Computed values

Crystal, Symmetry, Case, expt., Theory, Remark, Result
Al8BSi5, R-3m, -, -, GGA-PBE, -, mean density of states in a window of roughly ±0.4 eV centred on E_F 0.293 states/eV per atom
trigonal TaW3S4Se4, #156, sheared by +3.6% between the [1-100] and [11-20] axes, -, GFN1-xTB (tight binding), -, mean density of states in a window of roughly ±0.4 eV centred on E_F 0.288 states/eV per atom; E(ε) − E(0) 5.194 meV/atom; shear stress τ 2.624 GPa
monoclinic PdNi5Al6, #12, -1.5% biaxial strain parallel to (010), -, GGA-PBE, -, mean density of states in a window of roughly ±0.4 eV centred on E_F 0.410 states/eV per atom
orthorhombic Pb3HfNb2O9, #65, +1% biaxial strain parallel to (100), -, LDA, -, "mean density of states in a window of roughly ±0.4 eV centred on E_F 0.309 states/eV per atom; E(ε) − E(0) 1.719 meV/atom; average in-plane normal stress (+ tensile, − compressive) 2.315 GPa"
TaNbMo2Al12, Pmmm, +3% biaxial strain in the (001) plane, -, r²SCAN, -, "mean density of states in a window of roughly ±0.4 eV centred on E_F 0.374 states/eV per atom; average in-plane normal stress (+ tensile, − compressive) 8.602 GPa"
rhombohedral Cr6PAs5, #155, -, -, r²SCAN, -, mean density of states in a window of roughly ±0.4 eV centred on E_F 0.469 states/eV per atom; near-E_F spin polarization 34.33 %; largest atomic spin magnetic moment 2.838 Bohr magnetons
tetragonal Hf3NbO8, #121, under uniaxial strain of -1% in the [001] direction, -, GGA-PBE, "doubtful: the average over energy may be far from the value at the Fermi level itself, and can even change the other way", mean density of states in a window of roughly ±0.4 eV centred on E_F 0.340 states/eV per atom
antiperovskite Fe3GaN, -, NSP calculation, -, GGA-PBE, "doubtful: the average over energy may be far from the value at the Fermi level itself, and can even change the other way", mean density of states in a window of roughly ±0.4 eV centred on E_F 1.220 states/eV per atom
TaW2ReSe8, P-6m2, -, -, LDA, -, mean density of states in a window of roughly ±0.4 eV centred on E_F 0.415 states/eV per atom; largest atomic spin magnetic moment 0.002 Bohr magnetons; near-E_F spin polarization 5.91 %
trigonal TaW3S7Se, #156, -, -, revTPSS, -, mean density of states in a window of roughly ±0.4 eV centred on E_F 0.194 states/eV per atom
monoclinic TiZrSe3Te, #11, in the unit cell of HfZrSe3Te, -, GGA-PBE, -, mean density of states in a window of roughly ±0.4 eV centred on E_F 0.308 states/eV per atom
orthorhombic Ti2NbWCo8, #25, -, -, r²SCAN, -, mean density of states in a window of roughly ±0.4 eV centred on E_F 1.044 states/eV per atom; near-E_F spin polarization -11.68 %; largest atomic spin magnetic moment 1.524 Bohr magnetons
Pu2C3-type Y2C3, -, under uniaxial strain of -1.5% in the [111] direction, -, r²SCAN, -, mean density of states in a window of roughly ±0.4 eV centred on E_F 0.317 states/eV per atom; E(ε) − E(0) 0.282 meV/atom; uniaxial stress σ (positive in tension) -1.527 GPa
tetragonal ReMoO6, #129, -, -, GGA-PBEsol, doubtful, mean density of states in a window of roughly ±0.4 eV centred on E_F 0.153 states/eV per atom
InLi3O2, Cmce, -, -, LDA, -, mean density of states in a window of roughly ±0.4 eV centred on E_F 0.346 states/eV per atom
hexagonal Ta2NbV3N6, #174, -, -, vdW-DF-C09, "doubtful: the average over energy may be far from the value at the Fermi level itself, and can even change the other way", mean density of states in a window of roughly ±0.4 eV centred on E_F 0.240 states/eV per atom
hexagonal Ag4CTe6O, #189, -, -, PBE+D3, -, mean density of states in a window of roughly ±0.4 eV centred on E_F 0.500 states/eV per atom
cubic FeRu, #221, -1% biaxial strain parallel to (001), -, RPBE, -, mean density of states in a window of roughly ±0.4 eV centred on E_F 0.951 states/eV per atom; largest atomic spin magnetic moment 2.590 Bohr magnetons
tetragonal IrCo2, #140, -, -, r²SCAN, -, mean density of states in a window of roughly ±0.4 eV centred on E_F 0.994 states/eV per atom; near-E_F spin polarization -41.66 %; largest atomic spin magnetic moment 2.059 Bohr magnetons
trigonal Hf4CNS2, #149, -, -, vdW-DF, doubtful, mean density of states in a window of roughly ±0.4 eV centred on E_F 0.324 states/eV per atom
hexagonal WMo2ReS8, #187, "ε_biax = +2.4% in the (0001) plane, all other strains zero", -, PBE+D3(BJ), -, "mean density of states in a window of roughly ±0.4 eV centred on E_F 0.272 states/eV per atom; E(ε) − E(0) 12.40 meV/atom; average in-plane normal stress (+ tensile, − compressive) 4.594 GPa"
rhombohedral Mn3SnN, #166, -, "Mn3SnN (T1 tetragonal (c/a > 1)): ordered moment = 3.5 μB (for Mn, Mn(III) site, approximate, preliminary data, neutron diffraction)", RPBE, -, mean density of states in a window of roughly ±0.4 eV centred on E_F 0.629 states/eV per atom; largest atomic spin magnetic moment 2.694 Bohr magnetons
orthorhombic MnFe2Ni9, #65, -, -, r²SCAN, -, mean density of states in a window of roughly ±0.4 eV centred on E_F 0.522 states/eV per atom; near-E_F spin polarization -41.90 %; largest atomic spin magnetic moment 3.610 Bohr magnetons
cubic Li6FeCl8, #225, -, -, GGA-PBE, doubtful, mean density of states in a window of roughly ±0.4 eV centred on E_F 0.256 states/eV per atom; near-E_F spin polarization -100 %